## bixbyite In2O3 [Ia-3], Bi on In's site, charge +1, spin 1/2, on the In site with 6 O at a mean 2.19 Å, about C2 symmetry, nucleus: In with 6 O at 2.13 to 2.22 Å, 3.89 Å from the atom with the most spin, mean of 2 alike
DD-PBE0 on HSE06 geometries results
¹¹⁵In nuclear quadrupole coupling constant: -102 MHz
spin density integrated over the atom's Voronoi cell: 0.002 electrons